With a mean-field microkinetic model on optB88-vdW//rev-vdW-DF2 (worse than guessing on published processes), we obtain for molybdenum thermal ALD on Mo(110), precursor Mo(C₆H₆)₂, second reactant O₂, third reactant CH₃OH (doses: 10 Pa for 2 s then 100 Pa for 10 s then 100 Pa for 10 s, with 5 s purges) (remark: this model missed its lab check; the model has no sink for the precursor's carbon, so any that stays limits growth; saturation is unsure, as dense layers rebuild the surface; self-limited growth; the precursor alone deposits more if its residues can form a compound; growth that counts as self-limited may still rise with the dose) a net Mo growth per cycle (400 °C) of 24 atoms/nm².
Calculations on thermal ALD of MoSi₂ films on a (101̄1)-oriented, Si-terminated hexagonal MoSi₂ substrate by successive exposures to MoF₅ and Si₂H₆ (doses: 10 Pa for 2 s then 100 Pa for 10 s, with 5 s purges) with a mean-field microkinetic model on rev-vdW-DF2 (worse than guessing on published processes) (remark: this model missed its lab check; some by-products' volatility is assumed; saturation is unsure, as dense layers rebuild the surface; self-limited growth; the amount may depend on the film's assumed reach) yield a net Mo growth per cycle (200 °C) of 9.3 atoms/nm², a net Si growth per cycle (200 °C) of 19 atoms/nm², a net Mo growth per cycle (300 °C) of 16 atoms/nm², a net Si growth per cycle (300 °C) of 31 atoms/nm², a net Mo growth per cycle (400 °C) of 18 atoms/nm² and a net Si growth per cycle (400 °C) of 37 atoms/nm².